{"compound": "cassiterite (SnO2)", "system": "Ti_Sn defect, charge +1, spin 1/2, about C2v symmetry, nucleus: Sn with 6 O at 2.06 to 2.09 Å, 3.73 Å from the atom with the most spin, mean of 2 alike", "method": "r²SCAN on HSE06 geometries", "remark": "the isotropic part lacks core polarization", "isotropic ¹¹⁹Sn hyperfine coupling a [MHz]": 25.9, "axial ¹¹⁹Sn hyperfine coupling b (A∥ = a + 2b) [MHz]": -0.39}